{"formula": "RuSbAs", "sg": "Pmn21", "case": "(100) surface, ending in RuSbAs over RuSbAs", "xc": "DFT (r2SCAN)", "surface energy [J/m²]": 1.38}
{"formula": "URh2Ge2(001) surface", "sg": "I4/mmm", "case": "half a layer of U termination above Ge", "xc": "DFT (r2SCAN)", "surface energy [J/m²]": 1.31}
{"formula": "TiSe5", "sg": "Cmcm", "xc": "r²SCAN+rVV10", "exfoliation energy [meV/Å²]": 17.6, "exfoliation energy [meV/atom]": 64, "layer work function [eV]": 4.79, "layer thickness between outermost nuclei [Å]": 4.87, "layer spacing in the crystal [Å]": 6.73}
{"formula": "Fe1.5Ni1.5P", "sg": "I-4", "case": "substitutionally disordered alloy", "xc": "DFT (r2SCAN)", "volume [Å³ per atom]": 11.1}
{"formula": "diamond cubic elemental silicon", "sg": "Fd-3m", "case": "Ga at a substitutional site paired with S at a substitutional site (Ga_Si–S_Si)", "xc": "DFT (r2SCAN)", "binding energy (positive if they attract) (Ga_Si(-1) + S_Si(+2) → Ga_Si–S_Si(+1)) [eV]": 1.46, "binding energy (positive if they attract) (Ga_Si(-1) + S_Si(+1) → Ga_Si–S_Si(0)) [eV]": 1.05}
{"formula": "CdAl4As4Se", "sg": "R3m", "case": "Cd-site vacancy (V_Cd)", "xc": "r²SCAN with HSE06 band edges", "remark": "further charges may be stable", "transition level above valence band (-1/-2) [eV]": 1.08, "transition level below conduction band (-1/-2) [eV]": 1.16}
{"formula": "SrMnF6(0001) surface", "sg": "R-3", "case": "half a layer of Sr termination above 3 F", "xc": "r²SCAN+U", "filled surface states above valence top [eV]": 0.57, "empty surface states below conduction bottom [eV]": 0.15, "tensile surface stress averaged over directions [N/m]": -0.2}
{"formula": "ordered GaSb0.125As0.875", "sg": "F-43m", "case": "O dopant on a Sb site (O_Sb)", "xc": "DD-RSH-CAM", "remark": "further charges may be stable", "transition level above valence band (+1/-1) [eV]": 0.75, "transition level below conduction band (+1/-1) [eV]": 0.28}